| compound | symmetry | case | theory | remark | result |
|---|---|---|---|---|---|
| O-site Cl dopant in a-InGaZnO₄ (270 K/ps quench) | - | mean over sites | HSE06 | a learned potential made the glass; not checked against measurements; a lower hop is often missed; one hop doesn't show how mobile it is; the sites that gave a value needn't be typical | lowest single-hop barrier (charge +1, Cl moves to another place) 1.80 eV |
| amorphous indium-zinc oxide (1:3 In:Zn) | - | O atom (bonded to 1 In and 3 Zn; to 1 In and 2 Zn without the defect; 3.13 Å from the defect) at an O vacancy with one H 3.7 Å away (charge -1; as H on metal; the missing O was bonded to 4 Zn; the metals nearest to the vacant site are Zn at 1.3 Å, Zn at 1.7 Å, Zn at 1.7 Å, Zn at 2.8 Å and In at 3.3 Å) | r2SCAN | not checked against measurements; a learned potential made the glass; it may ionize in a larger cell; metals trap two of the electrons, and in HSE06 such forms are almost never as stable as charge +1; includes a lasting rearrangement of the glass; without the cell's charged background, about 0.2 eV higher per unit of positive charge; with the core hole its sign may differ | initial-state O 1s binding-energy shift (relative to its element's mean in the defect-free film) 0.05 eV; initial-state O 1s binding-energy shift (relative to the same atom without the defect) 0.31 eV |
| zinc-blende ZnS(110), with one H2S for each top Zn, a third of them split into SH and H | - | band of the S-H stretch of hydrogen-bonded SH2 bonded to Zn (the higher in wavenumber of 2 such; one mode per cell) at the reacting site before the step S-H* + HfCl4 → S-HfCl3* + HCl, 1.2 nm² cell | PBEsol | - | harmonic wavenumber 2077 cm-1 |
| cristobalite-like GeSe₂ | I4̄2d, #122 | Taᵢ | HSE06 | a lower state may be missing; spin-orbit coupling matters here, and is left out; less sure for a partly filled d or f shell; the host's gap may be too narrow; this method missed its lab check | transition level above valence band (0/-2) 1.70 eV; transition level below conduction band (0/-2) 0.74 eV |